{"compound": "ZrFeP", "space_group": "Pnma, #62", "method": "r2SCAN", "magnetization M [μ_B/atom]": 0.00}
{"compound": "SbAsTeSe2", "space_group": "R3m, #160", "method": "HSE06+D3", "magnetization M [μ_B/atom]": 0.00}
{"compound": "BaRhF8", "space_group": "P-1, #2", "method": "r2SCAN", "magnetization M [μ_B/atom]": 0.30}
{"compound": "SrHgBi", "space_group": "P6_3mc, #186", "method": "r2SCAN", "magnetization M [μ_B/atom]": 0.00}
{"compound": "LiSrLa2AsS3", "space_group": "Pmn2_1, #31", "method": "r2SCAN", "magnetization M [μ_B/atom]": 0.00}
{"compound": "NiMnCr2O6", "space_group": "R3", "method": "r2SCAN", "remark": "the magnetic order is undecided", "magnetization M [μ_B/atom]": 0.00}
{"compound": "ReNi2Ir", "space_group": "I-4m2, #119", "method": "PBE", "magnetization M [μ_B/atom]": 0.00}
{"compound": "NaO2", "space_group": "Immm, #71", "method": "r2SCAN+rVV10", "remark": "the magnetic order is undecided", "magnetization M [μ_B/atom]": 0.33}
{"compound": "Li2W2P3Cl", "space_group": "P63/mmc", "method": "r2SCAN", "magnetization M [μ_B/atom]": 0.00}
{"compound": "Mn2Cr5O12", "space_group": "P-1, #2", "method": "r2SCAN+U", "magnetization M [μ_B/atom]": 1.05}
{"compound": "ErCo2B2", "space_group": "Fddd", "method": "PBE", "remark": "4f moments left out", "magnetization M [μ_B/atom]": 0.00}
{"compound": "Ba3Ti4F18", "space_group": "R3", "method": "r2SCAN", "remark": "the magnetic order is undecided", "magnetization M [μ_B/atom]": 0.16}
{"compound": "LuYCl6", "space_group": "Amm2, #38", "method": "r2SCAN+rVV10", "magnetization M [μ_B/atom]": 0.00}
{"compound": "CsNiSb3", "space_group": "P6_3/mmc, #194", "method": "r2SCAN+rVV10", "magnetization M [μ_B/atom]": 0.00}
{"compound": "LaPt2AlGe", "space_group": "P4/nmm, #129", "method": "r2SCAN", "magnetization M [μ_B/atom]": 0.00}
{"compound": "MnCrO3", "space_group": "Cc, #9", "method": "r2SCAN+U", "magnetization M [μ_B/atom]": 0.00}
{"compound": "NaPF6", "space_group": "Fm-3m, #225", "method": "PBE0", "magnetization M [μ_B/atom]": 0.00}
{"compound": "K2CuAuCl6", "space_group": "P2_1/c, #14", "method": "r2SCAN+rVV10", "magnetization M [μ_B/atom]": 0.00}
{"compound": "AuInTe2", "space_group": "P-42m", "method": "r2SCAN+rVV10", "magnetization M [μ_B/atom]": 0.00}
{"compound": "Sr2NiRuO6", "space_group": "Fm-3m, #225", "method": "r2SCAN+U", "magnetization M [μ_B/atom]": 0.40}
{"compound": "Ag3Ga", "space_group": "P6_3/mmc, #194", "method": "r2SCAN", "magnetization M [μ_B/atom]": 0.00}
{"compound": "Y3Mn3Ga2Si", "space_group": "P-62m", "method": "r2SCAN", "magnetization M [μ_B/atom]": 0.40}
{"compound": "MnRu2P", "space_group": "Fm-3m, #225", "method": "r2SCAN", "magnetization M [μ_B/atom]": 1.00}
{"compound": "rock-salt TaC", "method": "PBE", "magnetization M [μ_B/atom]": 0.00}